First-principles data

| formula | case | functional | remark | electron barrier (interface that the polarization points away from) [eV] | electron barrier (interface that the polarization points toward) [eV] | hole barrier (interface that the polarization points away from) [eV] | hole barrier (interface that the polarization points toward) [eV] |
|---|---|---|---|---|---|---|---|
| a shorted capacitor of polar (Pca21) Hf0.5Zr0.5O2 (111) between Ru(0001) electrodes | 6 cation planes thick, ordered alloy, hcp Ru strained to fit the film, abrupt single-domain model, polarization counted from cubic fluorite, with 1/2 N added for each outermost cation at its top interface, polarized away from the top interface | r2SCAN+rVV10 | the same calculation in HSE06 missed its lab check | 2.12 | 2.03 | 2.46 | 2.55 |